Calculated properties

Compound; Space group; System; Theory; Remark; Result; expt.
ZrCrN2; #123; -; GGA-PBEsol; -; "elastic constant C12 168.5 GPa; elastic constant C13 93.48 GPa; elastic constant C33 557.2 GPa; elastic constant C44 115.6 GPa; largest spin moment on one atom 2.396 μB; Poisson's ratio (Hill average) 0.239"; -
CdFe2O4 (cadmium ferrite); #141; +2% biaxial (001) strain at constant perpendicular cell length; GGA-PBE; -; largest spin moment on one atom 3.800 μB; -
2H-Si0.5Ge0.5; -; under uniaxial strain of +2.4% in the [11-20] direction; r²SCAN; -; volume 21.8 Å³ per atom; -
NaCl-type hafnium carbide; -; under uniaxial strain of -2% in the [001] direction; GGA-PBEsol; -; "density of states within about 0.2 eV of the Fermi level 0.142 states/eV per atom; energy relative to the unstrained cell 8.173 meV/atom; uniaxial stress, positive in tension -11.10 GPa"; -
VAsBr; P3m1; +1% uniaxial strain along [1-100]; PBE+D3(BJ); -; "density of states within about 0.2 eV of the Fermi level 0.714 states/eV per atom; mean Fermi velocity 2.098 10⁵ m/s; spin polarisation near the Fermi level 25.61 %; largest spin moment on one atom 0.723 μB; energy relative to the unstrained cell 0.383 meV/atom; uniaxial stress, positive in tension 0.709 GPa"; -
PbO (lead(II) oxide); -; free-standing 2D crystal, under an in-plane biaxial strain of -0.5%; GGA-PBE; -; "mean distance to the nearest neighbour 2.339 Å; height between the outermost atoms 2.412 Å; shortest distance from O to its first shell of neighbours 2.339 Å; longest distance from O to its first shell of neighbours 2.339 Å"; -
VRe2As6; P2/m; -; GGA-PBE; -; formation energy -0.05 eV per atom; -
LiTaO3 (lithium tantalate); #167; under uniaxial strain of -1% in the [0001] direction; HSE06@PBE; doubtful: the step to a band edge, which was taken from another method's bands, may not hold here; computed smallest direct gap 5.223 eV; unstrained LiTaO3 (R3c): smallest direct gap = 4.9 eV (298 K)
8H-silicon carbide; -; under uniaxial strain of +1.5% in the [11-20] direction; r²SCAN; -; hole mass (harmonic mean over directions) 0.537 m_e; unstrained SiC (6H, P63mc): hole mass = 1 m_e (single overall value)
ordered Cd0.5Zn0.5Cl2; -; free-standing 2D crystal, under an in-plane biaxial strain of +3%; DFT-LDA; -; ionization potential 8.19 eV; -
Mn2VSbS5; -; free-standing 2D crystal; MS2; doubtful; work function 5.73 eV; -
LaScN2; #123; -; MACE-MPA-0 (machine-learned potential); without LO-TO splitting; highest zone-center phonon frequency 425 cm⁻¹; -
Ga3P2As; #156; -; GW (G₀W₀@PBE); doubtful: the step to a band edge, which was taken from another method's bands, may not hold here; computed band gap 1.80 eV; -
TiSiC2; #156; -; optB88-vdW; doubtful; mean electron effective mass 0.95 electron masses; -
Pd2Ni6Ge7Si; #6; biaxially strained by +1% in the (001) plane; r²SCAN; -; volume 14.0 Å³ per atom; -
HfSnSi2O8; #119; -; WC; -; mean electron effective mass 0.41 electron masses; -